Calculated properties

Formula  Case  observed  Functional  Remark  Result
diamond cubic Si  Au_Si, net spin 2 μB at charge +1 and 1 μB at charge 0  Si (Fd-3m): defect level above the valence band = 0.35 eV (for Au, donor level), defect level below the conduction band = 0.8 eV (for Au, donor (+/0), substitutional)  DD-r2SCAN  the spin is unsure  transition level above valence band (+1/0) 0.27 eV; transition level below conduction band (+1/0) 0.88 eV
amorphous porous organosilicate (SiCOH) with a 2:3 molar ratio of methyl groups to silicon (Si27C18O45H54 structural model)  reaction Si-O + HBr → Si-Br + H-O of one molecule with one Si-O bond, at one 1.64 Å bond picked for a low transition state, with the attacked Si bonded to 3 O and 1 C, and the leaving O to 2 Si at an angle of 133° to the bond, before the molecule comes  -  r2SCAN+rVV10  the glass is a bond-switching model  Bader charge of the attacked Si 3.16 e; Bader charge of the leaving O -1.64 e
hydroxylated β-Ga2O3(010) surface (5.8 terminal OH nm⁻², 5.8 bridging OH nm⁻²)  reaction O-H* + SnMe4 → O-SnMe3* + CH4 (first ligand exchange), 1.37 nm² cell  -  ωB97M-V//r2SCAN+rVV10  r2SCAN+rVV10 missed its lab check on barriers  activation barrier (from the adsorbed state) 1.55 eV; transition-state energy (relative to the separated reactants) 0.91 eV; reverse barrier (from the adsorbed products) 2.16 eV; overall barrier (largest rise from any state to a later one, desorption included) 1.55 eV
clean Si(001)-(2×1) with a single substitutional C in the top layer, at the nearest equivalent site not directly bonded to the reaction site  reaction SiH2Cl2(g) → SiHCl2* + H* (dissociative adsorption) at the two atoms of one dimer (bare Si and bare Si), 2.36 nm² cell  -  rev-vdW-DF2//r2SCAN+rVV10  not checked against measurements  adsorption energy before reaction (negative if bound) -0.47 eV; reaction energy (from the separated reactants to the product) -2.28 eV
CH3NCNCH2* dissociation to CH3NCN* + CH2* on CoSi2(111)-Si  -  -  RPBE//rev-vdW-DF2  -  activation barrier from the adsorbed reactant 1.05 eV
Ge:ZrO2, monoclinic P21/c, with Ge on 3.12% of cation sites and uncompensated V_O on 1.56% of O sites  stress-free, one quasi-random Zr31GeO63 cell  -  HSE06 on r2SCAN+rVV10 geometries  not checked against measurements  calculated band gap (counting any defect levels) 3.50 eV
fourth intermediate in the aqueous cleavage of the Si-N bond of Si(SiH3)(NH2)2-NHSiH3 (a cluster model of silicon-rich nitride) by HF2⁻  3 further explicit waters, etchant at 1 mol/L, associative path; at this point: adduct  -  B3LYP-D4/C-PCM  -  Si-N distance (bond to the leaving group) 2.066 Å
gas-phase dissociative ionization e⁻ + ZnEt(NCO) → Zn(NCO)⁺ + C2H5 + 2 e⁻  -  -  CCSD(T)//ωB97X-D3(BJ)  not checked against measurements  thermochemical threshold energy at 0 K 12.07 eV
elementary step CH3CH2I* + * → C2H5* + I* on Mo(110)  -  -  harmonic transition-state theory on optB88-vdW//rev-vdW-DF2  the same calculation in rev-vdW-DF2 missed its lab check on barriers  log10 of the forward rate constant in s⁻¹ (200 °C) 10.7; log10 of the forward rate constant in s⁻¹ (300 °C) 11.1; log10 of the forward rate constant in s⁻¹ (400 °C) 11.4; log10 of the backward rate constant in s⁻¹ (300 °C, per site at unit coverages) -5.4; log10 of the reaction probability per collision from the gas (300 °C) 0.0
amorphous oxide with a metal composition of In:Ga:Zn = 5:1:3  O atom (bonded to 4 In; 3.99 Å from the defect) at an O vacancy holding two H (charge 0; as two H on metals; the missing O was bonded to 3 In and 1 Zn; nearest metals In at 1.9 Å, In at 2.5 Å, In at 2.5 Å, Zn at 2.6 Å and In at 3.6 Å)  -  DFT-r2SCAN  such values missed their lab check; a learned potential made the glass; the sign means little, as η is near 1  quadrupole coupling C_Q of ¹⁷O 3.05 MHz; field-gradient asymmetry η 0.90
[Ru(C4H5O6)(H2O)4]²⁺(aq)  octahedral, doublet, ligand bound by 1 alcohol O and 1 carboxyl O, protonated at alcohol O and carboxyl O ×2; ligand, in any protonation state: L-tartrate  -  B3LYP-D4/C-PCM with no outer waters  -  highest harmonic wavenumber 3798 cm-1
SiO2(101) (α-cristobalite, 4.9 single silanols/nm²)  reaction O-SiH(NMe2)2* + NH2 → O-Si(NMe2)2* + NH3 (hydrogen abstraction by a radical; following O-H* + SiH(NMe2)3 → O-SiH(NMe2)2* + HNMe2; the grafted Si is bonded to one O of the surface), 1.63 nm² cell  -  HSE06-D3(BJ)//r2SCAN+rVV10  -  lowest unoccupied level of the slab (after the step, with any gaseous product gone, relative to vacuum) -2.09 eV
gaseous MoF(OH)4  -  -  PBE0-D3(BJ)  -  Mo-F distance (centre to ligand) 1.947 Å; shortest Mo-O distance (centre to ligand) 1.857 Å; longest Mo-O distance (centre to ligand) 1.872 Å; intrinsic atomic orbital charge on the central Mo 1.90 e; Bader charge on the central Mo 2.68 e
breakdown of CCHCH2CCCHC already adsorbed on iridium (111) into CHCCCH2CHC* and adsorbed C  -  -  rev-vdW-DF2  -  C-C distance in the transition state (breaking bond) 2.13 Å; magnitude of the transition state's imaginary frequency (rigid slab) 366 cm-1; net Bader charge on the adsorbate in the transition state -1.02 e; zero-point correction to the forward barrier -0.09 eV
a shorted capacitor of polar (Pca21) Hf0.5Zr0.5O2 (111) between Ru(0001) electrodes  10 cation planes thick, ordered alloy, hcp Ru strained to fit the film, abrupt single-domain model, polarization counted from cubic fluorite  -  r2SCAN+rVV10  this method missed its lab check; includes any change in the interface's bonding  change in the electron barrier on polarization switching (pointing away from the electrode minus toward it) -0.24 eV; change in the electron barrier on polarization switching (pointing away from the electrode minus toward it, scaled to a thick film) -0.22 eV; effective screening length -0.031 Å
SiF3CH3 surface species on a Mo3Si(110) slab with silicon termination  -  -  detailed balance with unit sticking on rev-vdW-DF2  this method missed its lab check on binding energies  log10 of the desorption rate constant in s⁻¹ (200 °C) 12.7; log10 of the desorption rate constant in s⁻¹ (300 °C) 13.1; log10 of the desorption rate constant in s⁻¹ (400 °C) 13.3
1:2:4 amorphous Al-Sn-Zn oxide (Al:Sn:Zn atomic ratio)  -  -  DFT-r2SCAN  a learned potential made the glass; not checked against measurements  mean coordination number of O 3.49
an N vacancy near the interface of Si3N4 on the polar faces of GaN  1.4 Å into the GaN from interface 1, the Ga face, (0001), of GaN against Si3N4, at a site bonded to 4 Ga  -  HISS  one site in one model; the same calculation in HSE06 missed its lab check  effective correlation energy U (charge +2) -0.16 eV; effective correlation energy U (charge +1) 2.76 eV; effective correlation energy U (charge 0) 0.18 eV
gas-phase reaction GeH3(tBu) → GeH4 + Me2C=CH2  -  -  r2SCAN-D4//PBE0-D3(BJ)  not checked against measurements  activation enthalpy at 298 K (one step) 375.5 kJ/mol
ligand-exchange pathway from AlCl3 + SiH(CH3)3 to AlHCl2 + SiCl(CH3)3 in the gas phase  -  -  transition-state theory with Eckart tunneling on PW6B95-D3(BJ)//ωB97X-D3(BJ)  not checked against measurements  log10 of the rate constant in cm³ molecule⁻¹ s⁻¹ (100 °C, high-pressure limit) -19.4; log10 of the rate constant in cm³ molecule⁻¹ s⁻¹ (200 °C, high-pressure limit) -18.4; log10 of the rate constant in cm³ molecule⁻¹ s⁻¹ (300 °C, high-pressure limit) -17.7; log10 of the rate constant in cm³ molecule⁻¹ s⁻¹ (400 °C, high-pressure limit) -17.1
HfO2/Si(001) interface  Hf atom (bonded to 5 O at 1.97 to 2.21 Å and 1 Sb at 3.34 Å; bonded to the added Sb; 2.4 Å into the amorphous HfO2 from the interface) at a Si dangling bond (backed by three Si) with Sb in place of the Si (charge 0; 0.3 Å into the Si from the interface) in a stack  -  r2SCAN ΔSCF on HSE06 geometries  atoms' shifts narrowly missed their lab check; one small model of the interface; without the defect, a final state kept from drawing electrons into an empty level; the frozen core made Hf's shifts 21% too large in test molecules  core-level Hf 4f binding-energy shift (relative to the same atom without the defect) -0.15 eV
amorphous oxide with a metal composition of In:Ga:Zn = 1:1:4  O atom (bonded to 4 Zn at 1.92 to 2.03 Å), defect-free, quenched sample 4  -  LAK on r2SCAN geometries  such values missed their lab check; a learned potential made the glass  quadrupole coupling C_Q of ¹⁷O 1.53 MHz
hexagonal La2O3  Mo_i  -  DFT-r2SCAN  -  distance from the Mo atom to its nearest neighbour, O (charge +6) 1.91 Å; distance from the Mo atom to its nearest neighbour, O (charge +4) 2.07 Å; distance from the Mo atom to its nearest neighbour, O (charge +3) 2.14 Å; distance from the Mo atom to its nearest neighbour, O (charge +2) 2.24 Å; distance from the Mo atom to its nearest neighbour, O (charge +1) 2.27 Å; distance from the Mo atom to its nearest neighbour, O (charge 0) 2.30 Å
gas-phase dissociative ionization e⁻ + GeMe(NH2)2 → Ge(NH2)2 + CH3⁺ + 2 e⁻  -  -  PBE0-D3(BJ)//ωB97X-D3(BJ)  not checked against measurements  thermochemical threshold energy at 0 K 11.09 eV